First-principles data

bare TiN(100), surface Ti atom (bonded to 5 N, and to O of the adsorbate; 0.2 Å above the adsorbate-free surface's top heavy atom) beside the adsorbed product of the step MeOH → OMe* + H* (MeOH dissociates at a bond to H), coverage 0.86 per nm² by r2SCAN+rVV10 (remark: the program warned about the relaxation's electronic state; the product may have lower forms) -> shortest bond length Ti-N 2.13 Å, longest bond length Ti-N 2.31 Å, bond length Ti-O (to the adsorbate) 1.83 Å
c-BN, S on the N site next to a B-site vacancy (S_N–V_B), lowest formation energy configuration for each q by HSE (remark: not checked against measurements) -> lowest principal value of the elastic dipole (positive if it expands the crystal) (charge -2, Fermi level at the valence band top) 11.5 eV, middle principal value of the elastic dipole (positive if it expands the crystal) (charge -2, Fermi level at the valence band top) 28.0 eV, highest principal value of the elastic dipole (positive if it expands the crystal) (charge -2, Fermi level at the valence band top) 28.0 eV